TlGeVTe₃ (P2₁/m, monoclinic); r²SCAN+rVV10; saturation magnetic polarisation Js 0.13 T; spin polarization at the Fermi level 77 %
MnNi5As (P4/mmm); r²SCAN; saturation magnetic polarisation Js 0.68 T; spin polarization at the Fermi level -20 %
intermetallic Ni₂RhCu (Cm, monoclinic); r²SCAN; saturation magnetic polarisation Js 0.52 T; spin polarization at the Fermi level -44 %
PuClF₂ (Cmcm, orthorhombic); r²SCAN+U; saturation magnetic polarisation Js 0.83 T
Yb(NH₂)₂ (I4₁/amd, tetragonal); r²SCAN; saturation magnetic polarisation Js 0.018 T; spin polarization at the Fermi level -89 %
intermetallic La₂CoRuAl₆ (Fm3̄m, cubic); r²SCAN; saturation magnetic polarisation Js 0.021 T; spin polarization at the Fermi level 19 %
Eu₂ZnN₂ (europium zinc nitride) (I4/mmm, tetragonal); r²SCAN; saturation magnetic polarisation Js 1.93 T; spin polarization at the Fermi level 92 %
intermetallic Ti₄VMn (C2/m, monoclinic); r²SCAN; saturation magnetic polarisation Js 0.21 T; spin polarization at the Fermi level 5 %
intermetallic Ti₂FeGa₂ (I4₁/amd, tetragonal); r²SCAN; saturation magnetic polarisation Js 0.005 T; spin polarization at the Fermi level -41 %
intermetallic NiCu₅Zn₄ (P4/mmm, tetragonal); r²SCAN; saturation magnetic polarisation Js 0.024 T; spin polarization at the Fermi level -5 %
EuMgRuH₆ (europium magnesium ruthenium hydride) (F4̄3m, cubic); r²SCAN; saturation magnetic polarisation Js 0.92 T
intermetallic ScZr₂Au₃ (Cmmm, orthorhombic); r²SCAN; saturation magnetic polarisation Js 0.13 T; spin polarization at the Fermi level 13 %
Ce₃Cd₂As₆ (cerium cadmium arsenide) (P1̄, triclinic); r²SCAN; saturation magnetic polarisation Js 0.13 T; spin polarization at the Fermi level 49 %
CuCrRhSe₄ (copper chromium rhodium selenide) (Imma, orthorhombic); r²SCAN; saturation magnetic polarisation Js 0.20 T; spin polarization at the Fermi level 12 %; vs experiment: CuCrRhSe4 (spinel, Fd-3m): saturation moment per atom 0.314 μB (4.5 K)
Cs₂LiFe(CN)₆ (Fm3̄m, cubic); r²SCAN; saturation magnetic polarisation Js 0.040 T
C₁₂H₃₈CuO₁₄S₈ (P1̄, triclinic); r²SCAN+rVV10; saturation magnetic polarisation Js 0.017 T
MnPa₄O₁₀ (manganese protactinium oxide) (I4/m, tetragonal); r²SCAN; saturation magnetic polarisation Js 0.18 T; spin polarization at the Fermi level -99 %
Cs2SbF8 (C2/m); r²SCAN; saturation magnetic polarisation Js 0.045 T
Ca₂YbNbO₆ (calcium ytterbium niobium oxide) (Pc, monoclinic); r²SCAN; saturation magnetic polarisation Js 0.090 T
KMnP₂Se₇ (P1, triclinic); r²SCAN+rVV10; saturation magnetic polarisation Js 0.16 T; spin polarization at the Fermi level 100 %
Co2Ni3Pt2 (C2/m); r²SCAN; saturation magnetic polarisation Js 0.95 T; spin polarization at the Fermi level -63 %
intermetallic VMo₂Cr (F4̄3m, cubic); r²SCAN; saturation magnetic polarisation Js 0.11 T; spin polarization at the Fermi level -16 %
RbCeBr₃ (rubidium cerium bromide) (Pnma, orthorhombic); r²SCAN+U; saturation magnetic polarisation Js 0.13 T
intermetallic Zr₃Co₂Rh (Cmmm, orthorhombic); r²SCAN; saturation magnetic polarisation Js 0.31 T; spin polarization at the Fermi level 54 %
AgCu2PuCl8 (P-1); r²SCAN+U+rVV10; saturation magnetic polarisation Js 0.040 T
intermetallic MnRh₄Ga₅ (P4/mmm, tetragonal); r²SCAN; saturation magnetic polarisation Js 0.24 T; spin polarization at the Fermi level 4 %
Ti2Ni9Cu (P4/mmm); r²SCAN; saturation magnetic polarisation Js 0.17 T; spin polarization at the Fermi level -53 %
intermetallic NiPt₂Zn (Cmmm, orthorhombic); r²SCAN; saturation magnetic polarisation Js 0.24 T; spin polarization at the Fermi level -42 %
intermetallic Ni₅RhZn₄ (P4/mmm, tetragonal); r²SCAN; saturation magnetic polarisation Js 0.19 T; spin polarization at the Fermi level -19 %
intermetallic Y₂Ni₅Ga₄ (Fmmm, orthorhombic); r²SCAN; saturation magnetic polarisation Js 0.015 T; spin polarization at the Fermi level 5 %
Ba₂Ti₂O₅ (barium titanium oxide) (Imma, orthorhombic); r²SCAN+U; saturation magnetic polarisation Js 0.17 T; spin polarization at the Fermi level 100 %
CsCeCu2As2 (P-3m1); r²SCAN; saturation magnetic polarisation Js 0.079 T; spin polarization at the Fermi level 64 %